Simulation summary

r²SCAN run on Heusler Ni2TaAl finished: ratio of the second-greatest to the greatest of the three principal plasma energies = 1, share of sunlight that a flat surface absorbs = 50 %, transmittance of daylight through a film 200 nm thick = 0.00 %, plasmonic quality −ε1/ε2 at 555 nm = 0.00, reflectance at 555 nm = 48 %, contrast of the reflectance between polarisations at 555 nm = 0 points
r2SCAN+rVV10 run on Tb4TeS3 (P63/mmc) finished: ratio of the second-greatest to the greatest of the three principal plasma energies = 1, share of sunlight that a flat surface absorbs = 36 %
r²SCAN run on La2In3Sn3 (Pmmm, no. 47) finished: ratio of the second-greatest to the greatest of the three principal plasma energies = 0.98, share of sunlight that a flat surface absorbs = 26 %, transmittance of daylight through a film 10 nm thick = 23 %, plasmonic quality −ε1/ε2 at 633 nm = 0.80, reflectance at 633 nm = 72 %, contrast of the reflectance between polarisations at 633 nm = 2 points
r²SCAN run on SrInBi (P4/nmm, no. 129) finished: ratio of the second-greatest to the greatest of the three principal plasma energies = 0.97, share of sunlight that a flat surface absorbs = 46 %, transmittance of daylight through a film 10 nm thick = 17 %, plasmonic quality −ε1/ε2 at 633 nm = 0.00, reflectance at 633 nm = 53 %, contrast of the reflectance between polarisations at 633 nm = 4 points
r²SCAN run on Zr5MnSb2 (I4/mcm) finished: ratio of the second-greatest to the greatest of the three principal plasma energies = 0.58, share of sunlight that a flat surface absorbs = 45 %, transmittance of daylight through a film 10 nm thick = 30 %, plasmonic quality −ε1/ε2 at 633 nm = 0.04, reflectance at 633 nm = 52 %, contrast of the reflectance between polarisations at 633 nm = 5 points
r²SCAN run on TaFeP (Pnma) finished: ratio of the second-greatest to the greatest of the three principal plasma energies = 0.87, share of sunlight that a flat surface absorbs = 44 %, transmittance of daylight through a film 200 nm thick = 0.00 %, plasmonic quality −ε1/ε2 at 555 nm = 0.00, reflectance at 555 nm = 54 %, contrast of the reflectance between polarisations at 555 nm = 5 points
r²SCAN run on TbFeB (P4/nmm) finished: ratio of the second-greatest to the greatest of the three principal plasma energies = 0.90, share of sunlight that a flat surface absorbs = 47 %, transmittance of daylight through a film 10 nm thick = 33 %, plasmonic quality −ε1/ε2 at 633 nm = 0.00, reflectance at 633 nm = 51 %, contrast of the reflectance between polarisations at 633 nm = 9 points
r²SCAN run on PrRh6Ge4 (P-6m2, no. 187) finished: ratio of the second-greatest to the greatest of the three principal plasma energies = 0.81, share of sunlight that a flat surface absorbs = 45 %, transmittance of daylight through a film 10 nm thick = 22 %, plasmonic quality −ε1/ε2 at 633 nm = 0.00, reflectance at 633 nm = 55 %, contrast of the reflectance between polarisations at 633 nm = 1 points
r²SCAN run on G-phase Hf6Co16Ge7 finished: ratio of the second-greatest to the greatest of the three principal plasma energies = 1, share of sunlight that a flat surface absorbs = 42 %, transmittance of daylight through a film 10 nm thick = 19 %, plasmonic quality −ε1/ε2 at 633 nm = 0.00, reflectance at 633 nm = 57 %, contrast of the reflectance between polarisations at 633 nm = 0 points
r²SCAN run on Bi3GeSe6 (R3, no. 146) finished: ratio of the second-greatest to the greatest of the three principal plasma energies = 1, share of sunlight that a flat surface absorbs = 55 %, plasmonic quality −ε1/ε2 at 1064 nm = 0.00, reflectance at 1064 nm = 39 %, contrast of the reflectance between polarisations at 1064 nm = 2 points
r²SCAN run on TaNi2Te2 (Pnma, no. 62) finished: ratio of the second-greatest to the greatest of the three principal plasma energies = 0.87, share of sunlight that a flat surface absorbs = 53 %, transmittance of daylight through a film 10 nm thick = 29 %, plasmonic quality −ε1/ε2 at 633 nm = 0.00, reflectance at 633 nm = 49 %, contrast of the reflectance between polarisations at 633 nm = 19 points
r²SCAN run on La2Ni2In (P4/mbm, no. 127) finished: ratio of the second-greatest to the greatest of the three principal plasma energies = 0.82, share of sunlight that a flat surface absorbs = 39 %, transmittance of daylight through a film 10 nm thick = 23.5 %, plasmonic quality −ε1/ε2 at 555 nm = 0.24, reflectance at 555 nm = 57 %, contrast of the reflectance between polarisations at 555 nm = 7 points